DFT results

Q: What does GGA-PBEsol give for CoCu3Pt4 (No. 123)?
A: The E_form is -0.12 eV atom⁻¹.

Task: estimate the GGA-PBEsol result for V2RuNi2Si4 (No. 156).
Answer: E_form -0.19 eV atom⁻¹

Task: estimate the HSE result for LaY3Zn3Ga (No. 166) (R-3m ordering, 25% unlike pairs) (remark: doubtful: it includes the strain energy of another functional's geometry).
Answer: E_form -0.45 eV atom⁻¹

Task: estimate the GGA-PBEsol result for Ag2HgGeSe2Te2 (No. 1).
Answer: E_form -0.05 eV atom⁻¹

Q: What does WC give for Rb2SrCdBi2 (No. 115) (remark: doubtful: it includes the strain energy of another functional's geometry)?
A: The E_form is -0.53 eV atom⁻¹.

Q: What does WC give for K2NiF4-type Ca2SiO4?
A: The E_form is -3.00 eV atom⁻¹.
Measurements on Ca2SiO4 (β (larnite), P21/c) find a formation enthalpy of -2307 kJ/mol (298 K).

Q: What does N12 give for Zr3NbIn2C2 (No. 156)?
A: The E_form is -0.70 eV atom⁻¹.

Task: estimate the HSE result for HfNb2Ga4 (No. 71).
Answer: E_form -0.40 eV atom⁻¹

Task: estimate the TM result for CeReIn5 (No. 123).
Answer: E_form -0.10 eV atom⁻¹

Task: estimate the r2SCAN+D3(BJ)-ATM result for CCl3F3Ge (C2/m).
Answer: E_form -1.39 eV atom⁻¹

Q: What does r²SCAN give for Ti4CoGa3 (P4/mmm)?
A: The E_form is -0.45 eV atom⁻¹.

Task: estimate the GGA-PBEsol result for Zn3SnSe2Te2 (No. 160).
Answer: E_form -0.29 eV atom⁻¹

Q: What does GGA-PBEsol give for Ba5SrLa2Zn8 (I4/mmm)?
A: The E_form is -0.16 eV atom⁻¹.

Task: estimate the HSE result for CaTiCl6 (No. 148).
Answer: E_form -1.95 eV atom⁻¹

Task: estimate the GGA-PBEsol result for Cs2SeS2 (Cmc21).
Answer: E_form -0.86 eV atom⁻¹

Task: estimate the PET-MAD-S 1.6 (machine-learned potential) result for Sc3GeN2 (P63/mmc).
Answer: E_form -1.73 eV atom⁻¹